Computed values

1. the gas-phase ligand exchange Ni(Me-amd)2 + SiH2Cl2 → Ni(Me-amd)Cl + SiH2ClN(C(CH3)(NCH3))(CH3), Me-amd: N,N'-dimethylacetamidinate: ωB97X-D3(BJ) Ni-Cl distance (new bond, first product) 2.13 Å, BO_Mayer(Ni–Cl) of the new bond in product 1 0.99, Ni Hirshfeld charge (first product) 0.36 e, distance between the newly bonded Si and N atoms in the second product 1.79 Å, Si–N Mayer bond order in the second product (new bond) 1.37, Hirshfeld partial charge q(Si) in the second product 0.33 e